Computed values

## gas-phase dissociation AsMe2(OSiMe3) → AsMe(OSiMe3) + CH3
PBE0-D3(BJ)//ωB97X-D3(BJ) results
remark: not checked against measurements
bond dissociation energy at 0 K: 2.66 eV